Computed values

Compound & Symmetry & Case & Theory & Remark & Result \\
\hline
Lu4C3 & I-43d & - & AM05 & - & hole effective mass m$_{h}$* harmonically averaged over directions 0.139 m0 \\
Hf$_{6}$NiPd$_{5}$Ga$_{6}$ & P$\bar{6}$ & close pair & PET-OMat-S (machine-learned potential) & - & E(pair) − E(isolated defects) -0.067 eV \\
Na$_{2}$AgSbCl$_{6}$ & R3 & Mn-on-Ag substitution (Mn$_{Ag}$), 1 in 4 & r2SCAN+rVV10 & doubtful: it includes the strain energy of another functional's geometry & substitution energy -0.43 eV \\
MnFePtNi3 & P4mm & - & HSE06 & - & average DOS within approximately ±0.2 eV of the Fermi level 0.362 states/eV per atom; spin polarization P close to the Fermi level -37.89 %; largest local spin magnetic moment μ$_{spin}$ 3.903 μB \\